Simulation summary

aqueous [MoO(OH)₄]⁻ + HF ⇌ [MoOF(OH)₃(H₂O)]⁻ was studied in r2SCAN-D4/SMD//B3LYP-D4 with 12 explicit outer waters (remark: not checked against measurements, and ωB97M-V/SMD's mean absolute error on binding constants is 2.5 log units), where its log K_eq at 25 °C equals 2.0.
Within HSE06, Sb on La's site in hexagonal La2O3 (P-3m1) (charge -1, spin 1/2, about Cs symmetry, nucleus: La with 7 O at 2.36 to 2.79 Å, 3.48 Å from the atom with the most spin, mean of 2 alike) (remark: this charge is never the stable one) is found to have an integrated spin magnetization in the atom's Voronoi volume of 0.037 electrons, an atomic p spin population ρ_p (PAW sphere) of 0.002 electrons, a d contribution to the site's PAW-sphere spin magnetisation of 0.009 electrons and an atomic f spin population ρ_f (PAW sphere) of 0.005 electrons.